Simulation summary

golden rule on k·p from HSE with spin-orbit coupling, exact exchange interpolated by composition run on InAs at −2% strain finished: bimolecular recombination coefficient B = 0.809 10⁻¹⁰ cm³/s
VASP (mBJ) run on strained In2AsP with ε = −2% finished: bimolecular recombination coefficient B = 0.516 10⁻¹⁰ cm³/s, log10 of the direct electron Auger coefficient Cn = -30.32 cm⁶/s, min(EX, EL) − EΓ = 0.751 eV
VASP (mBJ) run on strained Ga3InAs4 with ε = +1.2% finished: bimolecular recombination coefficient B = 0.580 10⁻¹⁰ cm³/s, log10 of the direct electron Auger coefficient Cn = -30.38 cm⁶/s, min(EX, EL) − EΓ = 0.477 eV
VASP (HSE06, coarse mesh) run on strained GaSb with ε = +1.4% finished: bimolecular recombination coefficient B = 1.98 10⁻¹⁰ cm³/s, log₁₀ of the direct h-h-e Auger–Meitner coefficient Cp = -28.43 cm⁶/s, min(EX, EL) − EΓ = 0.264 eV
golden rule on k·p from HSE with spin-orbit coupling, exact exchange interpolated by composition run on strained GaIn3As4 with ε = +2% finished: bimolecular recombination coefficient B = 0.601 10⁻¹⁰ cm³/s
VASP (mBJ) run on strained AlIn3Sb4 with ε = +1% finished: bimolecular recombination coefficient B = 0.569 10⁻¹⁰ cm³/s, log₁₀ of the direct h-h-e Auger–Meitner coefficient Cp = -29.09 cm⁶/s, min(EX, EL) − EΓ = 0.349 eV
VASP (HSE06, coarse mesh) run on strained GaInAs2 with ε = +2% finished: bimolecular recombination coefficient B = 0.411 10⁻¹⁰ cm³/s, log10 of the direct electron Auger coefficient Cn = -28.02 cm⁶/s, min(EX, EL) − EΓ = 0.652 eV